Q: What does HISS give for Ag4CuIn (P4/mmm, No. 123)?
A: The calculated VBM–CBM gap is 0.00 eV.